Computed values

With HISS, we obtain for In4AsPBi2 (I-4) (remark: doubtful: the k-mesh, or the interpolation on it, may be too coarse) a mixing energy relative to In₂AsBi and In₂PBi in the I4̄2d structure of 1.365 meV/atom.